DFT results

## Zr$_{4}$Se$_{5}$S$_{3}$ (Pm, no. 6)
r²SCAN+D3(BJ) results
average volume per atom: 25 Å³ per atom

## Na$_{2}$HgF$_{6}$ (Fm$\bar{3}$m, no. 225)
DFT-LDA results
average volume per atom: 13 Å³ per atom

## Pd8CuAuIn6 (I4/mmm), -1.5% uniaxial strain along [100]
GGA-PBEsol results
average volume per atom: 16 Å³ per atom

## MgYPd$_{4}$SnPb (C2/m, no. 12), under 10 GPa
GGA-PBEsol results
average volume per atom: 17 Å³ per atom